Computed values

[GFN1-xTB (tight binding)] TaNb2WS8 [P-6m2], neutral missing Ta atom, 48-atom cell: electronic density of states near the Fermi level (within about 0.4 eV) = 0.686 states/eV per atom
[mBEEF] RaIrPtO6 [P312]: electronic density of states near the Fermi level (within about 0.4 eV) = 0.329 states/eV per atom, spin polarisation near the Fermi level = -13.98 %, max. atomic spin moment ms = 1.264 Bohr magnetons
[r2SCAN meta-GGA] In4N2PAs [P3m1], P-site Si, 1 in 4: electronic density of states near the Fermi level (within about 0.4 eV) = 0.136 states/eV per atom
[r2SCAN+rVV10] full-Heusler MnCo2Sn, Sn-site Ga, 1 in 8: electronic density of states near the Fermi level (within about 0.4 eV) = 0.583 states/eV per atom, spin polarisation near the Fermi level = 0.12 %, total magnetic moment per cell = 40.93 Bohr magnetons, max. atomic spin moment ms = 3.478 Bohr magnetons
[DFT-LDA] A15 Mo3Ge [Pm-3n]: electronic density of states near the Fermi level (within about 0.4 eV) = 0.495 states/eV per atom
[r2SCAN+rVV10] MgLaNi2Si2 [C2/m], Ni-site Fe, 1 in 8: electronic density of states near the Fermi level (within about 0.4 eV) = 0.554 states/eV per atom, spin polarisation near the Fermi level = 2.78 %, total magnetic moment per cell = 1.882 Bohr magnetons, max. atomic spin moment ms = 2.187 Bohr magnetons
[HLE17] Ti6Co7Al16 [Fm-3m], Rh substituting for Co (site 1 of 2), 1 in 7: electronic density of states near the Fermi level (within about 0.4 eV) = 0.718 states/eV per atom
[DFT (PBEsol)] Mg6In8Ga [R-3]: electronic density of states near the Fermi level (within about 0.4 eV) = 0.411 states/eV per atom, Voigt–Reuss–Hill shear modulus = 9.83 GPa, Young's modulus E in the Hill approximation = 27.39 GPa, C11 = 52.60 GPa, C12 = 33.13 GPa, C13 = 38.76 GPa
[r2SCAN meta-GGA] MnNi2Zn [Fm-3m], neutral missing Zn atom, 32-atom cell: electronic density of states near the Fermi level (within about 0.4 eV) = 0.321 states/eV per atom, spin polarisation near the Fermi level = 8.44 %, total magnetic moment per cell = 38.72 Bohr magnetons, max. atomic spin moment ms = 3.767 Bohr magnetons
[MS0] Sc2Rh6B [Fm-3m]: electronic density of states near the Fermi level (within about 0.4 eV) = 0.623 states/eV per atom
[DFT-LDA] Ir2InO6 [P-31m], neutral In interstitial, 27-atom cell: electronic density of states near the Fermi level (within about 0.4 eV) = 0.536 states/eV per atom, total magnetic moment per cell = 0.002 Bohr magnetons, max. atomic spin moment ms = 0.003 Bohr magnetons
[DFT (PBEsol)] C15 NpNi2, Ni-site Fe, 25% Fe (remark: doubtful): electronic density of states near the Fermi level (within about 0.4 eV) = 1.912 states/eV per atom, spin polarisation near the Fermi level = 50.22 %, total magnetic moment per cell = 5.391 Bohr magnetons, max. atomic spin moment ms = 2.825 Bohr magnetons
[DFT (PBEsol)] Ba2Pt3ZnSi4 [P-4m2], neutral B interstitial defect, 30-atom cell: electronic density of states near the Fermi level (within about 0.4 eV) = 0.436 states/eV per atom
[HISS] YbB2 [P6/mmm]: electronic density of states near the Fermi level (within about 0.4 eV) = 0.324 states/eV per atom
[SCAN+rVV10] Ni3Zn3Ga [R-3m], Hg substituting for Ga, 1 in 4: electronic density of states near the Fermi level (within about 0.4 eV) = 0.431 states/eV per atom
[r2SCAN meta-GGA] La4Ir8Si7Ge [I-42m]: electronic density of states near the Fermi level (within about 0.4 eV) = 0.503 states/eV per atom, excess enthalpy over a mechanical mixture of P4/nmm LaIr2Ge2 and P4/nmm LaIr2Si2 = -2.259 meV/atom
[SCAN] Hf2TiN2 [C2/m]: electronic density of states near the Fermi level (within about 0.4 eV) = 0.406 states/eV per atom
[r2SCAN+SOC] tetragonal Cr2B, B-site Te, 1 in 8: electronic density of states near the Fermi level (within about 0.4 eV) = 0.834 states/eV per atom
[rev-vdW-DF2] Pt5SnP [P4/mmm], neutral missing Sn atom, 28-atom cell: electronic density of states near the Fermi level (within about 0.4 eV) = 0.290 states/eV per atom
[r2SCAN meta-GGA] Rb4Fe2S5 [P-1], neutral Cu interstitial defect, 44-atom cell (remark: not the ground state): electronic density of states near the Fermi level (within about 0.4 eV) = 0.256 states/eV per atom, spin polarisation near the Fermi level = 34.40 %, total magnetic moment per cell = 37.66 Bohr magnetons, max. atomic spin moment ms = 3.673 Bohr magnetons
[r2SCAN+rVV10] NbCr2Pd9 [P4/mmm], neutral missing Pd atom (site 3 of 4), 48-atom cell: electronic density of states near the Fermi level (within about 0.4 eV) = 0.792 states/eV per atom, spin polarisation near the Fermi level = 46.63 %, total magnetic moment per cell = 26.72 Bohr magnetons, max. atomic spin moment ms = 3.525 Bohr magnetons
[WC] SnGe9 [Cm], Ge-site B (site 4 of 5), 1 in 27: electronic density of states near the Fermi level (within about 0.4 eV) = 0.126 states/eV per atom
[HISS+SOC] G-phase MnAl12: electronic density of states near the Fermi level (within about 0.4 eV) = 0.213 states/eV per atom
[SOGGA] Mn7CdO12 [Im-3], neutral missing Mn atom (6-fold site), 40-atom cell: electronic density of states near the Fermi level (within about 0.4 eV) = 0.199 states/eV per atom, spin polarisation near the Fermi level = 67.18 %, total magnetic moment per cell = 47 Bohr magnetons, max. atomic spin moment ms = 3.658 Bohr magnetons